Relaxed structures from a DFT study of AlI3 adsorbed on Al-terminated Al3Ti(110) precovered with 17.9 Ti per nm²

They can include metastable forms and reference structures, such as a clean host or a free molecule. Learned potentials proposed many of the starting structures, and made any amorphous part.

A slab (Al67I3Ti43), relaxed in rev-vdW-DF2 with the first 48 atoms held:
113
Lattice="10.842 0 0 -2.7105 12.9145 0 0 0 27.5" pbc="T T F"
Al 1.355 2.152 6
Al 4.066 2.152 6
Al 6.776 2.152 6
Al 9.487 2.152 6
Al -1.355 6.457 6
Al 1.355 6.457 6
Al 4.066 6.457 6
Al 6.776 6.457 6
Al -1.355 10.762 6
Al 1.355 10.762 6
Al 4.066 10.762 6
Al 6.776 10.762 6
Al 0 0 7.355
Ti 2.711 0 7.355
Al 5.421 0 7.355
Ti 8.132 0 7.355
Ti 0 4.305 7.355
Al 2.71 4.305 7.355
Ti 5.421 4.305 7.355
Al 8.132 4.305 7.355
Al 0 8.61 7.355
Ti 2.711 8.61 7.355
Al 5.421 8.61 7.355
Ti 8.131 8.61 7.355
Al 1.355 2.152 8.71
Al 4.066 2.152 8.71
Al 6.776 2.152 8.71
Al 9.487 2.152 8.71
Al -1.355 6.457 8.71
Al 1.355 6.457 8.71
Al 4.066 6.457 8.71
Al 6.776 6.457 8.71
Al -1.355 10.762 8.71
Al 1.355 10.762 8.71
Al 4.066 10.762 8.71
Al 6.776 10.762 8.71
Ti 0 0 10.066
Al 2.711 0 10.066
Ti 5.421 0 10.066
Al 8.132 0 10.066
Al 0 4.305 10.066
Ti 2.71 4.305 10.066
Al 5.421 4.305 10.066
Ti 8.132 4.305 10.066
Ti 0 8.61 10.066
Al 2.711 8.61 10.066
Ti 5.421 8.61 10.066
Al 8.131 8.61 10.066
Al 4.067 2.146 11.425
Al 1.356 2.152 11.437
Al 6.785 2.159 11.389
Al 9.493 2.159 11.407
Al -1.356 6.462 11.448
Al 1.347 6.456 11.416
Al 4.054 6.451 11.398
Al 6.775 6.463 11.429
Al -1.355 10.76 11.421
Al 1.372 10.757 11.445
Al 6.76 10.762 11.434
Al 4.067 10.759 11.503
Ti 8.141 0.035 12.734
Ti -0.003 4.305 12.74
Ti 5.419 4.302 12.728
Ti 2.717 0.008 12.758
Al 5.442 0.006 12.776
Al 2.7 4.284 12.759
Al 8.137 4.337 12.756
Al -0.005 8.62 12.781
Ti 2.701 8.579 12.763
Al 5.401 8.585 12.76
Ti 8.121 8.601 12.774
Al -2.709 12.904 12.763
Al 6.746 2.224 14.087
Al 9.527 2.186 14.13
Al 1.311 6.429 14.143
Al 4.075 6.389 14.115
Al 6.66 10.756 14.146
Al 1.353 2.139 14.248
Al 3.999 2.178 14.192
Al 6.82 6.404 14.213
Al -1.359 10.762 14.156
Al 1.473 10.767 14.176
Al 9.478 6.47 14.292
Al 4.061 10.766 15.446
Ti 5.399 0.215 15.518
Ti 8.113 0.318 15.502
Ti 5.393 4.245 15.522
Ti 8.119 4.192 15.5
Ti 2.688 4.392 15.51
Ti 5.452 8.423 15.475
Ti 0.011 8.707 15.533
Ti 8.116 12.844 15.498
Ti -0.027 4.286 15.593
Ti 2.716 8.295 15.609
Ti 8.122 8.758 15.602
Ti -0.004 12.785 15.566
Ti 6.489 10.826 16.848
Ti 4.164 6.321 16.944
Ti 1.188 6.47 16.914
Ti -1.359 10.787 16.925
Ti 1.652 10.765 16.869
Ti 3.97 1.907 16.993
Ti 9.569 1.974 16.951
Ti 6.731 2.357 16.977
Ti 1.434 2.485 17.013
Ti 9.342 6.04 17.046
Ti 6.815 6.648 17.019
Ti 4.165 12.412 17.689
Ti 4.293 9.155 17.754
I 5.199 6.918 19.541
I 2.38 10.745 19.564
I 6.182 11.105 19.595
Al 4.491 9.329 21.306

A slab (Al67I3Ti43), relaxed in rev-vdW-DF2 with the first 48 atoms held:
113
Lattice="10.842 0 0 -2.7105 12.9145 0 0 0 27.5" pbc="T T F"
Al 1.355 2.152 6
Al 4.066 2.152 6
Al 6.776 2.152 6
Al 9.487 2.152 6
Al -1.355 6.457 6
Al 1.355 6.457 6
Al 4.066 6.457 6
Al 6.776 6.457 6
Al -1.355 10.762 6
Al 1.355 10.762 6
Al 4.066 10.762 6
Al 6.776 10.762 6
Al 0 0 7.355
Ti 2.711 0 7.355
Al 5.421 0 7.355
Ti 8.132 0 7.355
Ti 0 4.305 7.355
Al 2.71 4.305 7.355
Ti 5.421 4.305 7.355
Al 8.132 4.305 7.355
Al 0 8.61 7.355
Ti 2.711 8.61 7.355
Al 5.421 8.61 7.355
Ti 8.131 8.61 7.355
Al 1.355 2.152 8.71
Al 4.066 2.152 8.71
Al 6.776 2.152 8.71
Al 9.487 2.152 8.71
Al -1.355 6.457 8.71
Al 1.355 6.457 8.71
Al 4.066 6.457 8.71
Al 6.776 6.457 8.71
Al -1.355 10.762 8.71
Al 1.355 10.762 8.71
Al 4.066 10.762 8.71
Al 6.776 10.762 8.71
Ti 0 0 10.066
Al 2.711 0 10.066
Ti 5.421 0 10.066
Al 8.132 0 10.066
Al 0 4.305 10.066
Ti 2.71 4.305 10.066
Al 5.421 4.305 10.066
Ti 8.132 4.305 10.066
Ti 0 8.61 10.066
Al 2.711 8.61 10.066
Ti 5.421 8.61 10.066
Al 8.131 8.61 10.066
Al 1.357 2.148 11.448
Al 4.069 2.145 11.416
Al 6.785 2.15 11.389
Al 9.494 2.151 11.412
Al -1.355 6.463 11.44
Al 1.349 6.461 11.401
Al 4.058 6.457 11.391
Al 6.778 6.463 11.425
Al -1.354 10.766 11.429
Al 1.367 10.763 11.438
Al 6.768 10.763 11.445
Al 4.068 10.758 11.486
Ti 0.001 4.303 12.731
Al 2.702 4.285 12.738
Ti 5.425 4.306 12.706
Ti 2.72 0.012 12.775
Ti 8.142 0.013 12.756
Al 8.139 4.326 12.751
Al 0 8.63 12.771
Ti 2.708 8.598 12.771
Al 5.41 8.602 12.767
Ti 8.132 8.602 12.775
Al -2.706 12.911 12.794
Al 2.73 12.899 12.776
Al 6.742 2.208 14.082
Al 9.528 2.177 14.141
Al 1.296 6.429 14.108
Al 4.085 6.385 14.084
Al 4.013 2.203 14.157
Al 6.824 6.416 14.195
Al -1.368 10.765 14.186
Al 1.411 10.765 14.172
Al 6.707 10.754 14.184
Al 1.357 2.143 14.312
Al 9.466 6.484 14.258
Al 4.034 10.734 15.072
Ti 5.337 0.217 15.496
Ti 8.1 0.324 15.527
Ti 8.104 4.176 15.49
Ti -0.058 4.348 15.539
Ti 5.415 4.289 15.478
Ti 2.67 4.431 15.47
Ti 5.431 8.378 15.49
Ti 0.017 8.677 15.516
Ti 2.688 8.239 15.564
Ti 8.13 8.731 15.619
Ti 0.023 12.765 15.588
Ti 8.119 12.855 15.578
Ti 6.684 2.314 16.906
Ti 4.133 6.224 16.925
Ti 1.194 6.421 16.913
Ti 6.351 10.662 16.898
Ti 3.888 2.237 16.959
Ti 9.579 2.184 16.973
Ti 9.31 6.047 17.019
Ti 6.847 6.674 17.005
Ti -1.265 10.749 16.999
Ti 1.642 10.715 16.954
Ti 1.433 2.612 17.087
Ti 4.021 9.353 17.531
Ti 4.01 12.066 17.471
I 7.717 12.681 18.518
I 0.297 10.563 19.464
I 2.844 2.306 19.617
Al -1.057 12.761 20.89

A slab (Al67I3Ti43), relaxed in rev-vdW-DF2 with the first 48 atoms held:
113
Lattice="10.842 0 0 -2.7105 12.9145 0 0 0 27.5" pbc="T T F"
Al 1.355 2.152 6
Al 4.066 2.152 6
Al 6.776 2.152 6
Al 9.487 2.152 6
Al -1.355 6.457 6
Al 1.355 6.457 6
Al 4.066 6.457 6
Al 6.776 6.457 6
Al -1.355 10.762 6
Al 1.355 10.762 6
Al 4.066 10.762 6
Al 6.776 10.762 6
Al 0 0 7.355
Ti 2.711 0 7.355
Al 5.421 0 7.355
Ti 8.132 0 7.355
Ti 0 4.305 7.355
Al 2.71 4.305 7.355
Ti 5.421 4.305 7.355
Al 8.132 4.305 7.355
Al 0 8.61 7.355
Ti 2.711 8.61 7.355
Al 5.421 8.61 7.355
Ti 8.131 8.61 7.355
Al 1.355 2.152 8.71
Al 4.066 2.152 8.71
Al 6.776 2.152 8.71
Al 9.487 2.152 8.71
Al -1.355 6.457 8.71
Al 1.355 6.457 8.71
Al 4.066 6.457 8.71
Al 6.776 6.457 8.71
Al -1.355 10.762 8.71
Al 1.355 10.762 8.71
Al 4.066 10.762 8.71
Al 6.776 10.762 8.71
Ti 0 0 10.066
Al 2.711 0 10.066
Ti 5.421 0 10.066
Al 8.132 0 10.066
Al 0 4.305 10.066
Ti 2.71 4.305 10.066
Al 5.421 4.305 10.066
Ti 8.132 4.305 10.066
Ti 0 8.61 10.066
Al 2.711 8.61 10.066
Ti 5.421 8.61 10.066
Al 8.131 8.61 10.066
Al 1.359 2.15 11.439
Al 4.066 2.151 11.444
Al 6.786 2.158 11.386
Al 9.489 2.154 11.402
Al -1.357 6.464 11.439
Al 1.351 6.453 11.42
Al 4.059 6.455 11.398
Al 6.776 6.463 11.414
Al -1.356 10.759 11.421
Al 1.363 10.755 11.431
Al 6.766 10.761 11.445
Al 4.065 10.76 11.488
Ti 2.719 0.011 12.741
Al 5.435 0.006 12.74
Ti 0.002 4.307 12.734
Ti 5.418 4.31 12.713
Al 8.138 4.329 12.733
Al 0.004 0 12.762
Ti 8.14 0.01 12.762
Al 2.706 4.27 12.805
Al -0.001 8.615 12.781
Ti 2.702 8.588 12.761
Al 5.402 8.623 12.781
Ti 8.127 8.595 12.784
Al 6.739 2.222 14.068
Al 9.522 2.189 14.115
Al 4.051 6.417 14.101
Al 1.309 6.431 14.165
Al 6.829 6.421 14.152
Al 6.729 10.727 14.185
Al -1.367 10.754 14.153
Al 1.447 10.758 14.15
Al 1.367 2.128 14.264
Al 4.025 2.186 14.301
Al 9.48 6.471 14.268
Al 4.108 10.722 15.067
Ti 5.45 0.146 15.425
Ti 10.787 0 15.503
Ti 8.121 4.2 15.472
Ti 0.018 4.295 15.515
Ti 5.387 4.436 15.473
Ti 5.497 8.367 15.505
Ti -0.011 8.734 15.538
Ti 0.007 12.769 15.538
Ti 8.117 0.351 15.552
Ti 2.661 4.415 15.621
Ti 2.683 8.324 15.567
Ti 8.128 8.717 15.685
Ti 6.606 2.28 16.862
Ti 6.893 6.267 16.933
Ti 4.084 6.354 16.93
Ti 6.437 10.739 16.924
Ti -1.434 10.888 16.901
Ti 1.722 10.859 16.885
Ti 9.582 2.2 16.956
Ti 9.441 6.062 17.016
Ti 1.12 6.533 16.99
Ti 4.068 1.644 17.082
Ti 1.399 1.837 17.056
Ti 4.096 9.435 17.51
Ti 4.089 12.114 17.501
I 3.145 4.036 18.529
I -0.136 1.797 19.554
I -0.227 6.383 19.595
Al 1.14 4.095 20.948

A slab (Al66Ti43), relaxed in rev-vdW-DF2 with the first 48 atoms held:
109
Lattice="10.842 0 0 -2.7105 12.9145 0 0 0 27.5" pbc="T T F"
Al 1.355 2.152 6
Al 4.066 2.152 6
Al 6.776 2.152 6
Al 9.487 2.152 6
Al -1.355 6.457 6
Al 1.355 6.457 6
Al 4.066 6.457 6
Al 6.776 6.457 6
Al -1.355 10.762 6
Al 1.355 10.762 6
Al 4.066 10.762 6
Al 6.776 10.762 6
Al 0 0 7.355
Ti 2.711 0 7.355
Al 5.421 0 7.355
Ti 8.132 0 7.355
Ti 0 4.305 7.355
Al 2.71 4.305 7.355
Ti 5.421 4.305 7.355
Al 8.132 4.305 7.355
Al 0 8.61 7.355
Ti 2.711 8.61 7.355
Al 5.421 8.61 7.355
Ti 8.131 8.61 7.355
Al 1.355 2.152 8.71
Al 4.066 2.152 8.71
Al 6.776 2.152 8.71
Al 9.487 2.152 8.71
Al -1.355 6.457 8.71
Al 1.355 6.457 8.71
Al 4.066 6.457 8.71
Al 6.776 6.457 8.71
Al -1.355 10.762 8.71
Al 1.355 10.762 8.71
Al 4.066 10.762 8.71
Al 6.776 10.762 8.71
Ti 0 0 10.066
Al 2.711 0 10.066
Ti 5.421 0 10.066
Al 8.132 0 10.066
Al 0 4.305 10.066
Ti 2.71 4.305 10.066
Al 5.421 4.305 10.066
Ti 8.132 4.305 10.066
Ti 0 8.61 10.066
Al 2.711 8.61 10.066
Ti 5.421 8.61 10.066
Al 8.131 8.61 10.066
Al 1.356 2.145 11.448
Al 4.066 2.145 11.418
Al 9.494 2.149 11.407
Al 6.784 2.151 11.395
Al -1.356 6.464 11.443
Al 1.348 6.461 11.404
Al 4.057 6.457 11.393
Al 6.776 6.465 11.421
Al -1.355 10.764 11.429
Al 1.364 10.765 11.444
Al 6.767 10.761 11.441
Al 4.065 10.761 11.492
Ti 0 4.305 12.733
Al 2.701 4.284 12.737
Ti 5.424 4.305 12.7
Al 8.141 4.324 12.745
Ti 2.717 0.013 12.794
Ti 8.141 0.011 12.758
Al -0.005 8.629 12.773
Ti 2.701 8.597 12.761
Al 5.403 8.608 12.777
Ti 8.125 8.598 12.779
Al -2.706 12.901 12.777
Al 2.729 12.91 12.786
Al 6.747 2.21 14.094
Al 9.534 2.17 14.124
Al 1.3 6.441 14.116
Al 4.096 6.39 14.09
Al 4.014 2.205 14.156
Al 6.824 6.406 14.173
Al 6.715 10.741 14.173
Al -1.353 10.765 14.175
Al 1.411 10.788 14.178
Al 1.369 2.133 14.298
Al 9.469 6.48 14.276
Al 4.059 10.763 15.071
Ti 5.329 0.231 15.516
Ti 8.117 0.324 15.548
Ti 8.149 4.186 15.486
Ti -0.017 4.313 15.545
Ti 5.422 4.282 15.482
Ti 2.671 4.428 15.474
Ti 5.484 8.38 15.503
Ti 0.004 8.682 15.518
Ti 8.135 12.837 15.525
Ti 2.721 8.268 15.552
Ti 8.127 8.733 15.648
Ti 0.005 12.775 15.701
Ti 9.621 2.12 16.928
Ti 6.734 2.333 16.921
Ti 3.915 2.359 16.925
Ti 4.119 6.244 16.917
Ti 1.205 6.505 16.928
Ti 1.703 10.645 16.902
Ti -1.359 10.742 16.934
Ti 6.419 10.837 16.892
Ti 9.391 6.035 17.044
Ti 6.898 6.454 16.965
Ti 1.416 2.617 17.061
Ti 4.109 9.417 17.505
Ti 4.01 12.081 17.497
